First-principles data

The (211) surface of GdRh2 [Fd-3m] was studied in r2SCAN, where its vacuum work function equals 3.8 eV.